Calculated properties

Formula & Case & Theory & Remark & Bader partial charge on the reacting Cl atom in the transition-state structure [e] \\
\hline
clean molybdenum (110) surface & reaction MoO2Cl2 → MoO2Cl* + Cl* at a full inhibitor layer of benzenethiol (bound by PhSH → C6H5S* + ½ H2; 2.0 per nm²), 1.54 nm² of surface per supercell & r2SCAN+rVV10 & the inhibitors move aside, over an unknown barrier & -0.64 \\